Simulation summary

## (0 1 0)-oriented Cs2TiO3 surface in Cmce
DFT (r2SCAN) results
ionization energy: 3.78 eV

## (2 0 -1)-oriented ordered Ge0.75Si0.25O2 surface in C2/m
DFT (r2SCAN) results
ionization energy: 8.18 eV

## ScSiTe3 in R-3, (0001) surface
DFT (r2SCAN) results
ionization energy: 5.70 eV

## (10-14)-oriented CaCdO2 surface in R-3m
DFT (r2SCAN) results
ionization energy: 4.64 eV

## Si7Se2 in I-4m2, (001) surface
r2SCAN+rVV10 results
ionization energy: 5.10 eV

## Si3C2S2 in P-4m2, (001) surface
r2SCAN+D4 results
ionization energy: 5.20 eV

## PbSn2O6 in P21/c, (011) surface
DFT (r2SCAN) results
ionization energy: 7.50 eV

## LiTi2N3 in Cmcm, (001) surface
DFT (r2SCAN) results
ionization energy: 5.02 eV

## (1 1 1)-oriented Mg3N2 surface in Ia-3
DFT (r2SCAN) results
ionization energy: 3.51 eV

## (1 0 0)-oriented LiBiO2 surface in P21/c
r2SCAN+rVV10 results
ionization energy: 5.29 eV

## Rb2TeS2 in Cmc21, (110) surface
r2SCAN+rVV10 results
ionization energy: 3.89 eV

## (1 0 1)-oriented ZnAl2Te4 surface in P-42c
DFT (r2SCAN) results
ionization energy: 5.45 eV